First-principles data

Crystal, Space group, Method, Remark, Formation energy per atom [eV atom⁻¹]
Hf2TiW2N5, No. 44, r2SCAN, -, -1.17
Ti2Zr2C3, No. 12, WC, doubtful: it includes the strain energy of another functional's geometry, -0.91
W2TiZr3Si4, No. 38, r2SCAN, -, -0.74
CuSn2, Pnma, SG4, doubtful: it includes the strain energy of another functional's geometry, -0.08
HgCu2SiTe3S, No. 8, AM05, doubtful: it includes the strain energy of another functional's geometry, -0.12
Ga2PdMn, No. 123, HSE06, doubtful: it includes the strain energy of another functional's geometry, -0.34
Mn6MoCr3V2, No. 107, PBEsol, -, -0.06
ordered Mg2Si0.25Sn0.75, No. 221, PBEsol, -, -0.19
PtAu2, P-3m1, PET-OMAD-S (machine-learned potential), -, 0.02
Pt3Co3Ti2, No. 166, PBEsol, -, -0.58
Rb2CrCl4 (rubidium tetrachlorochromate(II)), No. 139, r2SCAN, -, -1.93
PdAsN, P213, PET-MAD-S 1.6 (machine-learned potential), -, 0.17